Simulation summary

PET-OMat-S (machine-learned potential) gives Ti₄O₅(001) (I4/m, tetragonal) (6.2 Å film) a surface formation energy of 0.84 J m⁻².
r2SCAN meta-GGA gives BaMgAu₂Zn(100) (I4̄m2, tetragonal) (6.5 Å film) a surface formation energy of 0.77 J m⁻².